{"formula": "GaAlTeO₆", "sg": "No. 113", "xc": "r²SCAN", "C13 [GPa]": 145.0, "C33 [GPa]": 486.9, "C44 [GPa]": 133.9}
{"formula": "Mn₂FeCo intermetallic", "sg": "No. 99", "xc": "GGA-PBE", "C13 [GPa]": 144.7, "C33 [GPa]": 255.6, "C44 [GPa]": 140.4, "highest spin moment of any atom [Bohr magnetons]": 2.588, "Hill-averaged Poisson ratio": 0.269}
{"formula": "scandium aluminum phosphide ScAlP₂", "sg": "No. 156", "xc": "GGA-PBEsol", "C13 [GPa]": 61.03, "C33 [GPa]": 102.2, "C44 [GPa]": 8.42, "Hill-averaged Poisson ratio": 0.405}
{"formula": "TiHfCN", "sg": "P4/mmm", "xc": "GGA-PBE", "C13 [GPa]": 111.9, "C33 [GPa]": 589.7, "C44 [GPa]": 181.4}
{"formula": "Sn₂GeSi", "sg": "No. 115", "xc": "LAK", "C13 [GPa]": 34.78, "C33 [GPa]": 92.80, "C44 [GPa]": 48.67, "Hill-averaged Poisson ratio": 0.205, "calculated Vickers hardness (empirical relation) [GPa]": 5.982}
{"formula": "GaAl4Sb5", "sg": "R3m", "xc": "GGA-PBEsol", "C13 [GPa]": 28.65, "C33 [GPa]": 103.0, "C44 [GPa]": 25.91, "Hill-averaged Poisson ratio": 0.269, "calculated Vickers hardness (empirical relation) [GPa]": 4.416, "longitudinal sound velocity vl (polycrystalline) [km s⁻¹]": 4.547}
{"formula": "CdZn4S3Te2", "sg": "R3m", "xc": "GGA-PBE", "C13 [GPa]": 31.28, "C33 [GPa]": 103.1, "C44 [GPa]": 19.20, "Hill-averaged Poisson ratio": 0.308, "longitudinal sound velocity vl (polycrystalline) [km s⁻¹]": 4.155, "polycrystalline transverse sound velocity [km s⁻¹]": 2.187}
{"formula": "MnFeNi intermetallic", "sg": "No. 156", "xc": "GGA-PBEsol", "C13 [GPa]": 129.8, "C33 [GPa]": 549.6, "C44 [GPa]": 116.5, "Hill-averaged Poisson ratio": 0.280, "longitudinal sound velocity vl (polycrystalline) [km s⁻¹]": 7.157, "polycrystalline transverse sound velocity [km s⁻¹]": 3.954}